DFT results

* ordered Mg$_{0.5}$Zn$_{0.5}$SiAs$_2$ (I$\bar{4}$, no. 82): PET-OMat-S (machine-learned potential) bulk elastic modulus 62 GPa
* SnPtS$_2$Te$_2$ (P2/m, no. 10): optB88-vdW bulk elastic modulus 35 GPa
* Sn$_2$Ge$_9$C (P3m1, no. 156): SevenNet-0 (machine-learned potential) (remark: doubtful: it relaxed to a cell whose proportions differ from the given one's by over 8%) bulk elastic modulus 46 GPa
* Hf$_2$N$_2$Se (P6$_3$/mmc, no. 194): PET-OMat-S (machine-learned potential) bulk elastic modulus 163 GPa
* Ca-Mg-Sn compound CaMgSn (P4/nmm, no. 129): r²SCAN bulk elastic modulus 43 GPa
* MgRuGe$_2$O$_6$ (C2/m, no. 12): MACE-MPA-0 (machine-learned potential) bulk elastic modulus 90 GPa
* ordered Cd$_{0.25}$Hg$_{0.25}$Zn$_{0.5}$Te$_{0.25}$Se$_{0.75}$ (Cm, no. 8): PET-OMat-S (machine-learned potential) bulk elastic modulus 45 GPa
* Zr3Au3Cu2 (P-62m): PET-OMAD-S (machine-learned potential) bulk elastic modulus 137 GPa